DFT results

Within MS-PBEl, carbon diselenide (CSe2) [Pa-3, no. 205] (under 2 GPa pressure) is found to have a directionally averaged hole effective mass (harmonic mean) of 0.880 m_e.
Within LDA, carbon disulfide (CS2) [P42/mnm, no. 136] (remark: doubtful) is found to have a directionally averaged hole effective mass (harmonic mean) of 0.935 m_e.
Rb2CaMgSb2 [P-4m2, no. 115] was studied in LDA (VWN) (remark: doubtful), where its directionally averaged hole effective mass (harmonic mean) equals 0.831 m_e.
Within PBEsol, Cu2Bi2HfO4SeS [Cmcm, no. 63] (remark: doubtful) is found to have a directionally averaged hole effective mass (harmonic mean) of 0.677 m_e.
Bi4Sn3O12 [I4/mmm, no. 139] was studied in rev-vdW-DF2, where its directionally averaged hole effective mass (harmonic mean) equals 1.409 m_e.
zirconia (ZrO2) [Pca21, no. 29] (+1.5% [010]/[100] shear strain) was studied in mBEEF, where its directionally averaged hole effective mass (harmonic mean) equals 2.024 m_e.
Within HSE06, CaAuF5 [P-1, no. 2] (remark: doubtful) is found to have a directionally averaged hole effective mass (harmonic mean) of 4.425 m_e.
Li2O [Pnma] (+0.75% uniaxial strain along [001]) was studied in r2SCAN-L (remark: doubtful), where its directionally averaged hole effective mass (harmonic mean) equals 1.614 m_e.
Within WC, AuGaCl4 [I-4, no. 82] is found to have a directionally averaged hole effective mass (harmonic mean) of 3.539 m_e.
Within r2SCAN, Rb2SnSeTe [P21/m, no. 11] is found to have a directionally averaged hole effective mass (harmonic mean) of 0.485 m_e and a median of the energy distribution of optical transitions of 3.647 eV.
zirconium molybdate (ZrMo2O8) [P-3m1, no. 164] was studied in vdW-DF-C09, where its directionally averaged hole effective mass (harmonic mean) equals 4.180 m_e.
Within r2SCAN, K2SiAs2 [Ibam, no. 72] is found to have a directionally averaged hole effective mass (harmonic mean) of 0.926 m_e, a G_VRH of 12.12 GPa, a Young's modulus (Voigt–Reuss–Hill average) of 31.07 GPa, a Poisson's ratio (Hill) of 0.282 and a longitudinal acoustic velocity (polycrystalline average) of 3.729 km s⁻¹.
C4H8N10O8 [P-1, no. 2] (-3% equibiaxial strain in (001)) was studied in rVV10 (remark: doubtful), where its directionally averaged hole effective mass (harmonic mean) equals 5.103 m_e.
CF5NS2 [P-1] (+2% biaxial strain in the (100) plane) was studied in LDA (remark: doubtful), where its directionally averaged hole effective mass (harmonic mean) equals 7.267 m_e.
C10H8N2S [P-1, no. 2] was studied in r2SCAN+D3(BJ)-ATM, where its directionally averaged hole effective mass (harmonic mean) equals 3.366 m_e.
Within r2SCAN, GaB4N3P2 [R3m, no. 160] is found to have a directionally averaged hole effective mass (harmonic mean) of 0.384 m_e and a median of the energy distribution of optical transitions of 7.710 eV.